Computed values

Q: What does PET-MAD-S 1.6+D3(BJ) (machine-learned potential) give for the indium gallium antimonide InGa₂Sb₃ (I-4m2) (at 3 GPa)?
A: The mean atomic volume is 28.7 Å3/atom.